Crystal	Space group	Case	Theory	Calculated band gap E_g [eV]
Na2ThAs2	P-3m1	(10-11) surface, 10.3 Å film	hybrid DFT (HSE06)	0.54
(100) Cu3Pt4 surface	I4/mmm, no. 139	slab thickness = 5.4 Å	DFT (PBEsol)	0.00
AgAuZr2	P4mm, no. 99	-	BEEF-vdW	0.00
Pt2Sn2TiSe10	C2/m, no. 12	-	optPBE-vdW	0.00